{"compound": "TiSi₂(001) (Strukturbericht C54, clean surface)", "system": "surface Ti atom (bonded to 8 Si, and to N of the adsorbate; 0.2 Å above the adsorbate-free surface's top heavy atom; one of 3 alike) beside reacted Ta(NMe2)5 (split into C8H24N4Ta (on Si and Ti) and C2H6N (on Ti)), coverage 0.64 per nm²", "method": "PBEsol ΔSCF on r²SCAN+rVV10 geometries", "remark": "its lab check passed, but had no case like this; the thin slab distorts; the surface is metastable, as it has a lower form; its calibration, in a metal, may not carry over; other products may be lower", "Ti 2p3/2 BE (vs. EF, one-point calibration to experiment) [eV]": 454.17}
{"compound": "bare TiN(100)", "system": "surface Ti atom (bonded to 5 N, and to C of the adsorbate; 0.2 Å above the adsorbate-free surface's top heavy atom) beside intact adsorbed tricarbonyl(1,3-cyclohexadiene)ruthenium, coverage 0.86 per nm²", "method": "r²SCAN ΔSCF on r²SCAN+rVV10 geometries", "remark": "its lab check passed, but had no case like this; its calibration, in a metal, may not carry over", "Ti 2p3/2 BE (vs. EF, one-point calibration to experiment) [eV]": 454.76}
{"compound": "TiN(111)/o-Hf₀.₅Zr₀.₅O₂/TiN(111) heterostructure with extra O at an areal density of 5.6 nm⁻²", "system": "Ti atom (bonded to 3 N at 2.07 to 2.10 Å and 2 O at 2.15 to 2.37 Å; 2.1 Å from the defect's centre; in the electrode's outer plane that the polarization points away from) at an O vacancy (1.3 Å outside the electrode's outer plane that the polarization points away from) in a stack", "method": "LAK ΔSCF on r²SCAN geometries", "remark": "atoms' shifts narrowly missed their lab check; one small model of the interface; the oxide has a head-to-head domain wall", "Ti 2p3/2 BE (vs. EF, calibrated to one measured line) [eV]": 454.66, "ΔBE of Ti 2p (reference: mean line inside the electrode, defect absent) [eV]": -0.36}
{"compound": "amorphous HfO₂ film on amorphous SiO₂", "system": "added Ti atom (bonded to 6 O at 1.78 to 2.27 Å; 0.4 Å into the amorphous HfO2 from the interface) at Ti on Hf's site (charge 0; 0.4 Å into the amorphous HfO2 from the interface) in a stack", "method": "HSE06 ΔSCF", "remark": "atoms' shifts narrowly missed their lab check; one small model of the interface", "EB(Ti 2p3/2) with respect to the VBM of a-HfO₂, calibrated with a single experimental peak [eV]": 456.22}
{"compound": "amorphous HfO2 between TiN(001) electrodes with 5.2 more O per nm²", "system": "Ti atom (bonded to 2 O at 1.95 to 2.00 Å and 4 N at 1.98 to 2.42 Å; 0.6 Å outside the electrode's outer plane) in a stack", "method": "PBEsol ΔSCF on r²SCAN geometries", "remark": "atoms' shifts narrowly missed their lab check; one small model of the interface; the stack has a lower, rebuilt form", "Ti 2p3/2 BE (vs. EF, calibrated to one measured line) [eV]": 456.54, "Ti 2p core-level shift (CLS) with respect to the mean line inside the electrode [eV]": 1.03, "Ti 2p XPS shift (initial-state part, referenced to the average peak position inside the electrode) [eV]": 0.97, "core-hole screening contribution to the Ti 2p binding energy shift from the average line position inside the electrode [eV]": 0.06}
{"compound": "bare, unpassivated (110) RuAl", "system": "Ti atom (in I3Ti; bonded to 3 I, and to 2 Ru and 2 Al of the surface) of reacted TiI4 (split into I3Ti (on Al and Ru) and I (on Al and Ru)), coverage 1.00 per nm²", "method": "RPBE ΔSCF on r²SCAN+rVV10 geometries", "remark": "its lab check passed, but had no case like this; its calibration, in a metal, may not carry over; other products may be lower; less sure for a transition metal in a compound", "Ti 2p3/2 BE (vs. EF, one-point calibration to experiment) [eV]": 454.50}
{"compound": "amorphous Al2O3 with 7.2 OH per nm²", "system": "Ti atom (bonded to 4 Br, and to 2 O of the surface) of intact adsorbed TiBr4, coverage 0.90 per nm²", "method": "r²SCAN ΔSCF on r²SCAN+rVV10 geometries", "remark": "its lab check passed, but had no case like this; one small patch, and a learned potential made the glass; the surface is metastable, as it has a lower form; partly dissociated, with a bond stretched by over 18%; its calibration, in a metal, may not carry over; a bond of the surface opens; less sure, as electrons probably drifted into a level that the hole pulls down; less sure for a transition metal in a compound", "Ti 2p3/2 binding energy (referenced to the vacuum level of the adsorbate-free surface, calibrated to one measured line) [eV]": 462.63}
{"compound": "hydroxylated anatase TiO2(001), with 4.7 terminal OH per nm²", "system": "Ti atom (in C4H13N2OTi; bonded to 2 N and O, and to 2 O of the surface) of the adsorbed product of the step O-Ti(NMe2)3* + H2O → O-Ti(NMe2)2(OH)* + HNMe2 (earlier: Ti(NMe2)4 binds at O-H and loses NMe2 as HNMe2), coverage 0.78 per nm²", "method": "r²SCAN ΔSCF on r²SCAN+rVV10 geometries", "remark": "its lab check passed, but had no case like this; the real surface's full reconstruction is left out; its calibration, in a metal, may not carry over; the product may have lower forms; less sure for a transition metal in a compound", "Ti 2p3/2 binding energy (referenced to the vacuum level of the adsorbate-free surface, calibrated to one measured line) [eV]": 461.74}
{"compound": "bare, unpassivated (100) TiC", "system": "surface Ti atom (bonded to 6 C; 2.2 Å below the surface's top heavy atom; one of 13 alike)", "method": "PBEsol ΔSCF on r²SCAN+rVV10 geometries", "remark": "its lab check passed, but had no case like this; its calibration, in a metal, may not carry over", "Ti 2p3/2 BE (vs. EF, one-point calibration to experiment) [eV]": 454.29}
{"compound": "(0001)-oriented β-Si₃N₄ with surface concentrations of 6.0 × 10¹⁴ NH₂/cm² and 6.0 × 10¹⁴ NH/cm²", "system": "Ti atom (in C4H14N3Ti; bonded to 3 N, and to N of the surface) of the adsorbed product of the step N-Ti(NMe2)3* + NH3 → N-Ti(NH2)(NMe2)2* + HNMe2 (earlier: Ti(NMe2)4 binds at N-H and loses NMe2 as HNMe2), coverage 0.67 per nm²", "method": "HSE06 ΔSCF on r²SCAN+rVV10 geometries", "remark": "its lab check passed, but had no case like this; its calibration, in a metal, may not carry over; the product may have lower forms; less sure, as electrons probably drifted into a level that the hole pulls down; less sure for a transition metal in a compound", "Ti 2p3/2 binding energy (referenced to the vacuum level of the adsorbate-free surface, calibrated to one measured line) [eV]": 460.02}
{"compound": "bare tetragonal SrTiO3(001), TiO2-ended", "system": "surface Ti atom (bonded to 5 O; 0.1 Å below the surface's top heavy atom; one of 8 alike)", "method": "HSE06 ΔSCF on r²SCAN+rVV10 geometries", "remark": "its lab check passed, but had no case like this; the real surface's full reconstruction is left out; its calibration, in a metal, may not carry over; less sure for a transition metal in a compound", "Ti 2p3/2 binding energy (referenced to the vacuum level, calibrated to one measured line) [eV]": 462.04}
{"compound": "monoclinic HfO2(001) between Ti3AlC(001) electrodes", "system": "Ti atom (bonded to 1 C at 2.20 Å, 2 O at 2.21 to 2.51 Å and 2 Al at 2.64 to 2.93 Å; 0.3 Å outside the electrode's outer plane) in a stack", "method": "LAK ΔSCF on r²SCAN geometries", "remark": "atoms' shifts narrowly missed their lab check; one small model of the interface; the stack's own moments are left out", "Ti 2p3/2 BE (vs. EF, calibrated to one measured line) [eV]": 454.71, "Ti 2p core-level shift (CLS) with respect to the mean line inside the electrode [eV]": 0.60}
{"compound": "hydroxyl-terminated MgO(111) with 13.1 bridging OH groups per square nanometer", "system": "Ti atom (bonded to 4 Cl, and to O of the surface) of intact adsorbed TiCl4, coverage 1.09 per nm²", "method": "r²SCAN ΔSCF on r²SCAN+rVV10 geometries", "remark": "its lab check passed, but had no case like this; its calibration, in a metal, may not carry over; a bond of the surface opens; less sure, as electrons probably drifted into a level that the hole pulls down; less sure for a transition metal in a compound", "Ti 2p3/2 binding energy (referenced to the vacuum level of the adsorbate-free surface, calibrated to one measured line) [eV]": 460.41}
{"compound": "TiN(001)/amorphous Al₂O₃/TiN(001) with an excess of 5.2 O atoms nm⁻²", "system": "Ti atom (bonded to 4 N at 2.02 to 2.15 Å and 2 O at 2.03 to 2.22 Å; 2.2 Å from the defect's centre; in the electrode's outer plane) at an N vacancy (in the electrode's outer plane) in a stack", "method": "LAK ΔSCF on r²SCAN geometries", "remark": "atoms' shifts narrowly missed their lab check; one small model of the interface; the stack has a lower, rebuilt form; includes a wider rearrangement of the stack; atoms move off their sites", "Ti 2p3/2 BE (vs. EF, calibrated to one measured line) [eV]": 455.74, "ΔBE of Ti 2p (reference: mean line inside the electrode, defect absent) [eV]": 0.83}